Simulation summary

compound & space group & system & method & atomic volume [Å³ per atom] \\
\hline
N2 O1 Zr2 & I4/mmm & pressurized to 3 GPa & DFT-PBEsol & 17 \\